Calculated properties

S_O defect near the amorphous HfO$_{2}$/1L WS$_{2}$ interface, at a depth of 6.0 Å in amorphous HfO$_{2}$ from interface 1, 3-fold coordinated by Hf by HISS (remark: one site in one model; the same calculation in HSE06 missed its lab check) → transition level above valence band of monolayer WS2 (+2/0) 0.70 eV